## silicon dangling bond back-bonded to three silicon atoms near the interface of SiO2 with Si(001) (model #3), 0.8 Å into the Si from interface 2, total charge 0, reaction: Si• + HCl → Si-Cl + H
r2SCAN+rVV10 results
remark: one path at one site in one model; the released atom ends up bonded, not free; may include a change elsewhere in the stack; not checked against measurements
energy of the transition state with respect to the neutral dangling bond plus free HCl: 1.05 eV
final-state energy relative to the isolated neutral dangling bond and gas-phase HCl: -0.03 eV